First-principles data

an intermediate in the gas-phase ligand-exchange reaction HfH(CH₃O)₃ + BH₃ → HfH₂(CH₃O)₂ + BH₂OCH₃ (singlet, with both the old and the new bonds) was studied in ωB97X-D3(BJ), where its B-O distance (bond that the reaction forms) equals 1.53 Å and its B-O Mayer bond order (bond that the reaction forms) equals 0.62.